When Ag2MgCr2O8 [#38] is calculated with r2SCAN shifted to the HSE06 gap, the refractive index at 589 nm for light polarized along a is 2.39, the index of refraction for b-polarized light (589 nm) is 2.67 and the refractive index at 589 nm for light polarized along c is 2.62.
We ran r2SCAN shifted to the HSE06 gap on CaMg5P4 [P-3m1] and found that its real part of the refractive index at 589 nm with the electric field perpendicular to c is 3.00 and its refractive index at 589 nm for light polarized along c is 3.13.
We ran r2SCAN+U shifted to the HSE06 gap on ZnCrF5 [C2/c] and found that its refractive index (589 nm, 4° from c) is 1.53, its index of refraction for b-polarized light (589 nm) is 1.56 and its refractive index (589 nm, nearly ⊥ bc plane) is 1.57.
We ran r2SCAN shifted to the HSE06 gap on Li2SrPaF8 [#82] and found that its real part of the refractive index at 589 nm with the electric field perpendicular to c is 1.48 and its refractive index at 589 nm for light polarized along c is 1.50.